First-principles data

DFT (r2SCAN) run on Mo3Co3N in Fd-3m finished: number of electrons in occupied 4d states per Mo atom = 5.1, molybdenum 4d band centre (filled states only, Fermi level at zero) = -2.89 eV, number of electrons in occupied 3d states per Co atom = 7.7, cobalt 3d band centre (filled states only, Fermi level at zero) = -2.88 eV, number of electrons in occupied 2p states per N atom = 4.0, nitrogen 2p band centre (filled states only, Fermi level at zero) = -6.60 eV
DFT (r2SCAN) run on ZrPd5Au2 in Pbam finished: number of electrons in occupied 4d states per Zr atom = 2.8, zirconium 4d band centre (filled states only, Fermi level at zero) = -3.49 eV, number of electrons in occupied 4d states per Pd atom = 9.3, palladium 4d band centre (filled states only, Fermi level at zero) = -2.77 eV, number of electrons in occupied 5d states per Au atom = 9.6, gold 5d band centre (filled states only, Fermi level at zero) = -4.77 eV
DFT (r2SCAN) run on Cu3Au2 in Immm finished: number of electrons in occupied 3d states per Cu atom = 9.8, copper 3d band centre (filled states only, Fermi level at zero) = -2.75 eV, number of electrons in occupied 5d states per Au atom = 9.8, gold 5d band centre (filled states only, Fermi level at zero) = -4.66 eV
DFT (r2SCAN) run on TiFe4Ni15 in P4/mmm finished: number of electrons in occupied 3d states per Ti atom = 3.0, titanium 3d band centre (filled states only, Fermi level at zero) = -2.91 eV, number of electrons in occupied 3d states per Fe atom = 6.6, iron 3d band centre (filled states only, Fermi level at zero) = -3.86 eV, number of electrons in occupied 3d states per Ni atom = 8.8, nickel 3d band centre (filled states only, Fermi level at zero) = -2.45 eV
DFT (r2SCAN) run on ordered MgIn0.25Ga0.75 in P4/mmm finished: number of electrons in occupied 5s states per In atom = 1.5, indium 5s band centre (filled states only, Fermi level at zero) = -5.52 eV, number of electrons in occupied 5p states per In atom = 2.8, indium 5p band centre (filled states only, Fermi level at zero) = -3.12 eV, number of electrons in occupied 4s states per Ga atom = 1.6, gallium 4s band centre (filled states only, Fermi level at zero) = -5.83 eV
DFT (r2SCAN) run on Y2CoGa3 in Cm finished: number of electrons in occupied 4p states per Ga atom = 2.3, gallium 4p band centre (filled states only, Fermi level at zero) = -2.63 eV
DFT (r2SCAN) run on Y2NbMnSi2 in P-4m2 finished: number of electrons in occupied 3p states per Si atom = 3.2, silicon 3p band centre (filled states only, Fermi level at zero) = -2.61 eV
r2SCAN+rVV10 run on Ag2GaSe3 in Cc finished: number of electrons in occupied 4d states per Ag atom = 9.7, silver 4d band centre (filled states only, Fermi level at zero) = -3.64 eV, number of electrons in occupied 4s states per Ga atom = 1.0, gallium 4s band centre (filled states only, Fermi level at zero) = -7.49 eV, number of electrons in occupied 4p states per Ga atom = 1.7, number of electrons in occupied 4p states per Se atom = 4.6